First-principles data

BiCrO3 [C2/c] was studied in r2SCAN+U, where its energy offset ΔE to the next same-spin valence band equals 0.00 eV.

trigonal Ba3CoSb2O9 [P-3m1] was studied in r2SCAN+U, where its energy offset ΔE to the next same-spin valence band equals 0.03 eV.